With GFN1-xTB (tight binding), we obtain for PbGe11 [P3m1] an electronic DOS in a window of about ±0.4 eV centered on the Fermi energy of 0.126 states/eV per atom.

With DFT-PBE, we obtain for Ru3Rh2NiAl6 [Immm] (under +3% shear between [001] and [100]) an electronic DOS in a window of about ±0.4 eV centered on the Fermi energy of 0.249 states/eV per atom, a strain energy of 4.040 meV/atom and a shear stress σs of 3.276 GPa.